Computed values

Calculations on alpha-cadmium sulphate [Pmn2_1, orthorhombic] with r2SCAN+rVV10 yield a bulk modulus of 80 GPa.
With DFT (PBE), we obtain for cubic perovskite SrNbO3 a bulk modulus of 174 GPa.
With r2SCAN+rVV10, we obtain for 4H-cadmium iodide [P6_3mc, hexagonal] a bulk modulus of 19 GPa. As measured, CdI2 (phase not stated) has a bulk modulus of 17.4 GPa.
Calculations on MgTe [F-43m] with PET-OMAD-S (machine-learned potential) yield a bulk modulus of 40 GPa.
Calculations on MgO [F-43m] with rigid-ion Morse (force field) yield a bulk modulus of 121 GPa. Measurements on MgO (halite, Fm-3m) find a bulk modulus of 162 GPa.
Calculations on Al3BP2As2 [Pmm2] with MACE-MPA-0 (machine-learned potential) yield a bulk modulus of 92 GPa.
With MACE-MPA-0 (machine-learned potential), we obtain for orthorhombic Co2TiAg [Pmm2, orthorhombic] a bulk modulus of 116 GPa.
Calculations on rhombohedral Sn2GePb2 [R3m, rhombohedral] with MACE-MPA-0 (machine-learned potential) yield a bulk modulus of 32 GPa.
With PET-OMat-S (machine-learned potential), we obtain for cubic Sc3BPb [Pm-3m, cubic] a bulk modulus of 83 GPa.
With PBE+D3(BJ), we obtain for trigonal ordered SbTe0.5Se0.5 [P3m1, trigonal] (on the lattice of Bi2TeSe) a bulk modulus of 21 GPa.
Calculations on trigonal Tl4TiSnF12 [P-3m1, trigonal] with MACE-MPA-0 (machine-learned potential) yield a bulk modulus of 26 GPa.
Calculations on orthorhombic SnGeSi2O8 [Imm2, orthorhombic] with MACE-MPA-0 (machine-learned potential) yield a bulk modulus of 230 GPa.
Calculations on rhombohedral FeVN2 [R-3m, rhombohedral] with MACE-MPA-0 (machine-learned potential) (remark: doubtful: it relaxed to a cell whose proportions differ from the given one's by over 8%) yield a bulk modulus of 269 GPa.
Calculations on rhombohedral zinc metastannate [R32, rhombohedral] with PBE+D3(BJ) yield a bulk modulus of 151 GPa.
With DFT (PBEsol), we obtain for CuAu-ordered GaSb0.5As0.5 [P-4m2, tetragonal] a bulk modulus of 59 GPa.
Calculations on rock-salt indium phosphide [Fm-3m, cubic] with DFT (PBEsol) yield a bulk modulus of 85 GPa. Experimentally, it has a bulk modulus of 130 GPa (NaCl, high-pressure phase, extrapolated to zero pressure, ADXD).